Formula, Space group, Functional, Remark, Result
VFe2Rh, I4/mmm, GGA-PBEsol, doubtful, DOS near EF (about ±0.2 eV) 1.216 states/eV per atom; ⟨vF⟩ 2.739 10⁵ m/s; spin polarization around the Fermi energy -11.03 %; GH 112.9 GPa; E_VRH 283.4 GPa; C11 306.1 GPa
InAl4N2As3, I-4m2, HSE, -, DOS near EF (about ±0.2 eV) 0.071 states/eV per atom